First-principles data

At the PBE level, Mg2Hg2Se2TeS in Pm shows a G_VRH of 14.10 GPa, an isotropic Young's modulus in the Voigt–Reuss–Hill (VRH) scheme of 38.00 GPa and a highest zone-center phonon frequency of the computed cell of 285.1 1/cm. At the PET-OMat-S (machine-learned potential) level, orthorhombic CdAu2NaGe2 in Imm2, orthorhombic shows a G_VRH of 14.29 GPa and an isotropic Young's modulus in the Voigt–Reuss–Hill (VRH) scheme of 38.85 GPa. At the PET-MAD-S 1.6 (machine-learned potential) level, monoclinic Cd10SeSTe8 in Pm, monoclinic shows a G_VRH of 12.76 GPa, an isotropic Young's modulus in the Voigt–Reuss–Hill (VRH) scheme of 34.61 GPa, a highest zone-center phonon frequency of the computed cell of 253.0 1/cm, an enthalpy of mixing ΔH_mix from the R3m end members Cd5STe4 and Cd5SeTe4 of -0.528 meV per atom, a Poisson's ratio (Voigt–Reuss–Hill average) of 0.356 and a polycrystalline longitudinal elastic wave velocity vl of 3.193 km s⁻¹. According to rev-vdW-DF2, orthorhombic PdSeS in Pca2_1, orthorhombic (remark: doubtful) has a G_VRH of 22.89 GPa, an isotropic Young's modulus in the Voigt–Reuss–Hill (VRH) scheme of 58.98 GPa and a Poisson's ratio (Voigt–Reuss–Hill average) of 0.288. At the MACE-MPA-0 (machine-learned potential) level, tetragonal Mn7VN2 in P4/mmm, tetragonal shows a G_VRH of 85.65 GPa, an isotropic Young's modulus in the Voigt–Reuss–Hill (VRH) scheme of 216.0 GPa, an elastic constant C11 of 252.8 GPa, an elastic constant C12 of 104.6 GPa, an elastic constant C13 of 85.56 GPa and an elastic constant C33 of 297.9 GPa. According to Stillinger-Weber (force field), tetragonal Cd4TeSe2S in P-42m, tetragonal has a G_VRH of 29.40 GPa, an isotropic Young's modulus in the Voigt–Reuss–Hill (VRH) scheme of 74.26 GPa, a highest zone-center phonon frequency of the computed cell of 341.0 1/cm, an enthalpy of mixing ΔH_mix from the P-43m end members Cd4Se3S and Cd4Te3S of 10.78 meV per atom, a Poisson's ratio (Voigt–Reuss–Hill average) of 0.263 and a polycrystalline longitudinal elastic wave velocity vl of 4.039 km s⁻¹. At the PET-OMat-S (machine-learned potential) level, In9AlGa2N12 in P31m shows a G_VRH of 60.96 GPa, an isotropic Young's modulus in the Voigt–Reuss–Hill (VRH) scheme of 157.8 GPa, a highest zone-center phonon frequency of the computed cell of 670.9 1/cm and an enthalpy of mixing ΔH_mix from the P3m1 end members In3AlN4 and In3GaN4 of -1.187 meV per atom. According to PBE, cubic Hf2SrBaO6 in Fm-3m, cubic has a G_VRH of 101.0 GPa, an isotropic Young's modulus in the Voigt–Reuss–Hill (VRH) scheme of 250.8 GPa, a highest zone-center phonon frequency of the computed cell of 816.5 1/cm, a Poisson's ratio (Voigt–Reuss–Hill average) of 0.241, a polycrystalline longitudinal elastic wave velocity vl of 6.170 km s⁻¹ and a shear sound speed (polycrystalline) of 3.603 km s⁻¹.